[DFT-PBEsol] LaScNi₂Sn₂ (P3̄m1, #164), +0.75% [112̄0]/[0001] shear strain: lowest optical phonon at the zone centre (negative if imaginary) = 90.89 cm⁻¹
[MACE-MPA-0 (machine-learned potential)] TaSi₂ (Cmcm, #63), at the lattice parameters of ZrSi₂: lowest optical phonon at the zone centre (negative if imaginary) = 26.13 cm⁻¹
[DFT-HSE06] Sn4PbSi3 (R3m): lowest optical phonon at the zone centre (negative if imaginary) = 31.96 cm⁻¹
[DFT-PBEsol] Pt₂AgAu₅ (I4/mmm, #139), uniaxial strain ε = -2% along [110]: lowest optical phonon at the zone centre (negative if imaginary) = 58.25 cm⁻¹
[DFT-PBEsol] Mg₃Hg₂Se₅ (R3m, #160): lowest optical phonon at the zone centre (negative if imaginary) = 17.46 cm⁻¹
[PET-MAD-S 1.6 (machine-learned potential)] Mg2La2Pd (I4/mmm), -1.5% biaxial strain in the (001) plane: lowest optical phonon at the zone centre (negative if imaginary) = 39.24 cm⁻¹
[DFT-PBEsol] TiRhAl (P6₃/mmc, #194): lowest optical phonon at the zone centre (negative if imaginary) = -40.87 cm⁻¹
[DFT-PBEsol] CdZn₂Se₃ (P3m1, #156): lowest optical phonon at the zone centre (negative if imaginary) = 25.63 cm⁻¹, mean lattice thermal conductivity at 300 K = 5.314 W/(m K), lattice thermal conductivity across the c axis at 300 K = 5.819 W/(m K), mean lattice thermal conductivity at 300 K with a single isotope of each element = 5.460 W/(m K)
[DFT-PBEsol] Ta₂Nb₇ (C2/m, #12), biaxially strained by -2% in the (100) plane: lowest optical phonon at the zone centre (negative if imaginary) = 89.85 cm⁻¹
[DFT-r2SCAN] Ba2GaO3Br (P4/nmm), on the lattice of Ba2InO3Br: lowest optical phonon at the zone centre (negative if imaginary) = -184.7 cm⁻¹, mean electronic relative permittivity = 4.115, long-wavelength refractive index (mean over directions) = 2.029, birefringence (extraordinary less ordinary index) = -0.104
[DFT (LDA)] CsScS₂ (R3̄m, #166): lowest optical phonon at the zone centre (negative if imaginary) = 78.19 cm⁻¹
[DFT-r2SCAN] Mg₃Sn₃S₂Se₄ (P3̄m1, #164): lowest optical phonon at the zone centre (negative if imaginary) = 41.89 cm⁻¹